Computed values

Within ωB97X-D3(BJ), gaseous MoCl4(NCMe)2⁺ (doublet, cation of: bis(acetonitrile)tetrachloromolybdenum) is found to have a ∠(Cl–Mo–N)_max of 179 deg and a N–Mo–N interatomic angle of 91 deg. Within ωB97X-D3(BJ), gaseous MoO2Cl2(NMe3)⁻ (doublet, anion of: dichlorodioxo(trimethylamine)molybdenum) is found to have a ∠(Cl–Mo–N)_max of 177 deg, a smallest angle subtended at molybdenum by its chlorine and oxygen neighbours of 98 deg, a ∠(Cl–Mo–O)_max of 118 deg, a N-Mo-O bond angle of 83 deg and an O–Mo–O interatomic angle of 121 deg. Within ωB97X-D3(BJ), gaseous MoCl5(NCO) (name: pentachloro(isocyanato)molybdenum) is found to have a ∠(Cl–Mo–N)_max of 170 deg. gaseous MoCl5(NH2)⁻ (doublet, anion of: amidopentachloromolybdenum) was studied in ωB97X-D3(BJ), where its ∠(Cl–Mo–N)_max equals 180 deg. gaseous MoCl5(NHMe)⁺ (doublet, cation of: pentachloro(methylamido)molybdenum) was studied in ωB97X-D3(BJ) (remark: the ion is at best metastable), where its ∠(Cl–Mo–N)_max equals 179 deg.